First-principles data

Q: What does r2SCAN+rVV10 give for single In adatom on a free-standing pristine 1H-MoSe2 monolayer (where the adatom comes to rest) (remark: the spin state depends on the k-mesh)?
A: The Hirshfeld moment of In is 0.02 μB and the net spin moment is 1 μB.

Task: estimate the r2SCAN+rVV10 result for single In atom on a freestanding 1L graphene sheet with no defects (where the adatom comes to rest) (remark: the spin state depends on the k-mesh).
Answer: Hirshfeld moment of In 0.00 μB and net spin moment 0 μB

Q: What does r2SCAN+rVV10 give for one In adatom on free-standing monolayer 1H-MoS2 with a 21.8° pentagon-heptagon tilt boundary containing S-S bonds (where the adatom comes to rest) (remark: the spin state depends on the k-mesh)?
A: The Hirshfeld moment of In is 0.01 μB and the net spin moment is 3 μB.